formula, symmetry, case, method, electron affinity χ [eV]
GdF3, #62, "(010)-oriented surface, 7.0 Å film", DFT-r2SCAN, 3.23
ordered Mg0.2Cd0.4Zn0.4Se, #160, "(11-20)-oriented surface, 6.2 Å film", DFT-HSE06, 3.58